Computed values

Ti3VGeSi7 (P2), neutral Ti vacancy (next to 10 Si), 36-atom cell, from the pure elements
functional: DFT-HSE06
remark: doubtful: it includes the strain energy of another functional's geometry
E_form: 4.3 eV

Sc6Sn2Ge (P31m), neutral antisite Sn on the Sc sublattice (Sn_Sc) (12-fold site), vs. pure elements, 27 atoms/cell
functional: DFT-PBEsol
E_form: 0.1 eV